How well do first-principles methods describe BaY2F8 (C2/m)?

Debye temperature. Calculations give 378 K with r²SCAN. Experiment gives 389 K (calorimetric, from specific heat at 1.5-25 K).

Density. Calculations give 5.1 g/cm³ with r2SCAN0, 4.99 g/cm³ with HSE, 5.04 g/cm³ with r²SCAN and 5.11 g/cm³ with r2SCAN+rVV10. Measurements give 4.97 g/cm³ (monoclinic, single crystal), 5 g/cm³ and 5.08 g/cm³.

Lattice thermal conductivity at 300 K. Calculations give 2.34 W/(m K) with Boltzmann equation in PBEsol, 2.85 W/(m K) with Boltzmann equation in r2SCAN, 2.8 W/(m K) with r²SCAN and 2.33 W/(m K) with Boltzmann equation in the hybrid HSE06, by the Boltzmann equation in HSE06. In the lab it is 3.5 W/(m K) (thermal conductivity, monoclinic, 300 K).